DFT-PBEsol predicts that a neutral N vacancy (V_{N}) (next to 2 Al and 4 Ga) in tetragonal AlGaN₂ (No. 123) (under +0.8% of biaxial strain in the (001) plane, 32-atom cell, from the pure elements) has a formation energy E_f of 3.66 eV.
RPBE+D3 gives a sheet of 4H-lead diiodide (1 layer) an ionization potential of 6.25 eV.